Calculated properties

Formula & System & Theory & Result \\
\hline
intermediate of the gas-phase abstraction NiCl2 + GeH3 → NiCl + GeH3Cl & doublet (S = 1/2), with the breaking bond not yet broken and the forming bond already formed & ωB97X-D3(BJ) & interatomic distance R(Ni-Cl) for the bond cleaved during the reaction 2.20 Å; MBO of the Ni–Cl bond that breaks in the reaction 0.53; Ge–Cl distance (bond formed in the reaction) 2.25 Å; bond order (Mayer) of the Ge–Cl bond formed on going from reactants to products 0.73 \\
reaction intermediate of NiCl$_{2}$ + SiH$_{2}$Cl$_{2}$ → NiHCl + SiHCl$_{3}$ (ligand exchange, gas phase) & spin multiplicity 3, containing both old and new bonds & ωB97X-V & Ni···Cl separation in the additional bonding contact between the reactants 2.41 Å; Mayer bond order (MBO) of the additional Ni–Cl bond linking the reactants 0.43; Ni···Si separation in the additional bonding contact between the reactants 2.52 Å; Mayer bond order (MBO) of the additional Ni–Si bond linking the reactants 0.30; Hirshfeld charge of the first reactant fragment -0.02 e; net spin population on the first reactant fragment 1.83 \\
transition state of the gas-phase silylation Ni(tmeda)Cl2 + SiH4 → Ni(tmeda)(SiH3)Cl + HCl & singlet path; tmeda: tetramethylethylenediamine & ωB97X-D3(BJ) & d(Ni–Cl) of the breaking bond 2.66 Å; MBO(Ni–Cl) for the breaking bond 0.32; d(H–Si) of the breaking bond 1.81 Å; MBO(H–Si) for the breaking bond 0.28; forming Ni–Si bond length 2.31 Å; MBO(Ni···Si) for the bond being formed 0.69 \\